Formula, Method, Remark, Electronic reaction energy [eV], Reaction free energy with each gas at 1 bar (200 °C) [eV], Reaction free energy with each gas at 1 bar (300 °C) [eV], Reaction free energy with each gas at 1 bar (400 °C) [eV]
the reaction Mo(CH2CHCH2)Cp(CO)2(g) + 5 NH3(g) → Mo(s) + CH2CCH2(g) + 5 HCN(g) + 2 CO(g) + 8 H2(g), RPBE//rev-vdW-DF2, "this method missed its lab check, putting depositions too far uphill", 12.57, 3.83, 2.44, 1.03